LAK on r2SCAN geometries gives an O atom (bonded to 2 Ga and 1 Zn; 2.66 Å from the defect) at an O vacancy holding two H (charge 0; as two H on metals; the missing O was bonded to 2 Ga and 1 Zn; nearest metals Ga at 1.7 Å, Ga at 1.9 Å, Zn at 2.0 Å, Zn at 3.0 Å and Ga at 3.1 Å) in Ga-Zn-O in the amorphous phase (Ga:Zn at. ratio 2:1) (remark: such values missed their lab check; a learned potential made the glass) a quadrupole coupling C_Q of ¹⁷O of 5.04 MHz.
LAK on r2SCAN geometries gives an O atom (bonded to 3 In; 3.17 Å from the defect) at interstitial H (charge -1; as a hydroxyl; nearest metals Zn at 2.5 Å, Ga at 2.7 Å, In at 2.7 Å, Zn at 2.7 Å and In at 2.9 Å) in amorphous In-Ga-Zn oxide (In:Ga:Zn = 3:1:1) (remark: such values missed their lab check; a learned potential made the glass; it may ionize in a larger cell; metals trap two of the electrons, and in HSE06 such forms are almost never as stable as charge +1) a quadrupole coupling C_Q of ¹⁷O of 5.23 MHz.
DFT (r2SCAN) gives an O atom (bonded to 3 In and 1 Ga; 2.79 Å from the defect) at an O vacancy holding one H (charge -1; as H on metal; the missing O was bonded to 2 In and 2 Ga; nearest metals In at 1.9 Å, Ga at 2.1 Å, In at 2.2 Å, Ga at 2.3 Å and Ga at 3.4 Å) in amorphous In-Ga oxide (In:Ga = 2:1) (remark: such values missed their lab check; a learned potential made the glass; it may ionize in a larger cell; metals trap two of the electrons, and in HSE06 such forms are almost never as stable as charge +1; includes a lasting rearrangement of the glass) a quadrupole coupling C_Q of ¹⁷O of 3.03 MHz and a field-gradient asymmetry η of 0.80.
DFT (r2SCAN) predicts that an O atom (bonded to 2 Ga and 1 Zn; 2.76 Å from the defect) at an O vacancy with one H 2.4 Å away (charge -1; as H on metal; the missing O was bonded to 3 Ga; the metals nearest to the vacant site are Ga at 1.5 Å, Ga at 1.7 Å, Ga at 2.1 Å, Ga at 3.1 Å and Zn at 3.4 Å) in amorphous Ga-Zn oxide (Ga:Zn = 5:1) (remark: such values missed their lab check; a learned potential made the glass; metals trap two of the electrons) has a quadrupole coupling C_Q of ¹⁷O of 4.60 MHz and a field-gradient asymmetry η of 0.77.
LAK on r2SCAN geometries gives an O atom (bonded to 1 In and 2 Ga; 2.69 Å from the defect) at interstitial H (charge -1; as H on metal; nearest metals Ga at 1.5 Å, Ga at 1.9 Å, Ga at 2.8 Å, In at 3.0 Å and Ga at 3.1 Å) in In-Ga-O in the amorphous phase (In:Ga at. ratio 1:2) (remark: such values missed their lab check; a learned potential made the glass; usually not the lowest form at this charge) a quadrupole coupling C_Q of ¹⁷O of 4.89 MHz.
DFT (r2SCAN) gives an O atom (bonded to 3 In and 1 Ga; 3.88 Å from the defect) at an O vacancy (charge +2; the missing O was bonded to 3 In and 1 Ga; nearest metals In at 2.0 Å, In at 2.0 Å, Ga at 2.2 Å, In at 2.6 Å and Ga at 3.7 Å) in amorphous In-Ga oxide (In:Ga = 3:1) (remark: such values missed their lab check; a learned potential made the glass) a quadrupole coupling C_Q of ¹⁷O of -1.60 MHz and a field-gradient asymmetry η of 0.67.
HSE06 on r2SCAN geometries predicts that an O atom (bonded to 3 In; to 4 In without the defect; 2.98 Å from the defect) at an O vacancy holding one H (charge -1; as H on metal; the missing O was bonded to 2 In and 2 Zn; nearest metals Zn at 1.7 Å, Zn at 2.0 Å, In at 2.1 Å, In at 2.1 Å and In at 3.1 Å) in amorphous multicomponent oxide with In, Ga and Zn cations in a mole ratio of 1:1:2 (remark: such values missed their lab check; a learned potential made the glass; it may ionize in a larger cell; metals trap two of the electrons, and in HSE06 such forms are almost never as stable as charge +1) has a quadrupole coupling C_Q of ¹⁷O of 5.71 MHz.
DFT (r2SCAN) predicts that an O atom (bonded to 4 In; 3.99 Å from the defect) at interstitial H (charge +1; as a hydroxyl; nearest metals Zn at 2.2 Å, In at 2.6 Å, In at 2.7 Å, In at 2.7 Å and In at 2.9 Å) in In-Zn-O in the amorphous phase (In:Zn at. ratio 1:1) (remark: such values missed their lab check; a learned potential made the glass) has a quadrupole coupling C_Q of ¹⁷O of 2.94 MHz and a field-gradient asymmetry η of 0.84.